Simulation summary

Within r2SCAN meta-GGA, interstitial hydrogen in amorphous indium silicon zinc oxide (In:Si:Zn = 3:1:2) (two H–Zn bonds (1.73 Å, 1.87 Å), first O neighbour of H at 2.19 Å, defect in the 0 charge state) (remark: a learned potential made the glass) is found to have a net Bader charge of H of -0.13 e. Within r2SCAN meta-GGA, H trapped at a vacancy of N in Ta5N6 [P63/mcm] (H next to 4 Ta) (remark: the real crystal is probably full of vacancies, unlike this ideal one) is found to have a H Bader charge of -0.46 e and a QTAIM atomic basin volume of H of 5.5 Å^3.